* Fe2Mg in P6_3/mmc, No. 194: r2SCAN spectral extent of optical hyperbolicity 0.00 eV, mean ε2 over 800–2500 nm (interband only, no Drude term) 33
* Nb2TiBaO8 in C2/m, No. 12: r2SCAN elastic constant C11 55.3 GPa, elastic constant C12 32.6 GPa, elastic constant C13 23.5 GPa, elastic constant C22 142 GPa, elastic constant C23 45.5 GPa, elastic constant C33 94.8 GPa
* Mo2YCsO8 in P2/c, No. 13: HSE06 calculated VBM–CBM gap 5.03 eV
* ScAg2F5 in Pnma, No. 62: r2SCAN n-type DOS effective mass 0.54 m₀, effective DOS Nc (T = 300 K) 9.9e+18 per cm³, energy separation between the two lowest conduction bands 1.36 eV, hole eff. mass 8.9 m₀, DOS effective mass m*_DOS (holes) 11 m₀, effective density of states at the valence band edge at 300 K 9.5e+20 per cm³